Crystal	Symmetry	Case	Method	Remark	Result
GeAsSe	C2/m, #12	point defect I_Se	r2SCAN+rVV10 with HSE06 band edges	further charges may be stable	transition level above valence band (+1/0) 0.68 eV; transition level below conduction band (+1/0) 0.41 eV
Pd2NdO4(001)	I41/a, #88	half a layer of Pd termination above 2 O	r²SCAN	-	tensile surface stress averaged over directions -0.7 N/m
C	Fd-3m, #227	point defect O_i, under the most favorable growth conditions for the defect	r2SCAN with HSE06 band edges	further charges may be stable	formation energy with Fermi level in mid gap 9.50 eV
Pt2CaGe2(101)	P4/nmm, #129	half a layer of Ca termination above PtGe	r²SCAN	-	surface energy 0.9 J/m2
Sr2NF(100)	Fd-3m, #227	Sr termination above NF	r²SCAN	-	surface energy 0.5 J/m2
In4As3P	Pmm2, #25	point defect P_i	r2SCAN+rVV10 with HSE06 band edges	-	transition level above valence band (+1/0) 0.61 eV; transition level below conduction band (+1/0) 0.02 eV
AlGaZn3Se6	R3, #146	point defect H_i	HSE	-	transition level above valence band (+1/-1) 1.71 eV; transition level below conduction band (+1/-1) 0.88 eV
orthorhombic VGdO3(100)	-	2 O termination above Gd, from the bulk band edges	r2SCAN+U	-	ionization energy 4.1 eV